## wurtzite ZnO (P63mc), N on O's site, charge 0, spin 1/2, about Cs symmetry, nucleus: Zn with 1 N at 1.96 Å and 3 O at 1.97 to 1.99 Å, 1.96 Å from the atom with the most spin
PBEsol on HSE06 geometries results
remark: its structure isn't quite that of the measured centre
quadrupole coupling eQVzz/h of ⁶⁷Zn: -7.89 MHz
net spin on the atom (in its Voronoi cell): 0.036 electrons